Calculated properties

## In3Ga3P2Sb3As (P1, no. 1)
BEEF-vdW results
remark: doubtful: it includes the strain energy of another functional's geometry
excess enthalpy over a mechanical mixture of C222 In3Ga3P2Sb4 and C222 In3Ga3P2As4: 6.619 meV per atom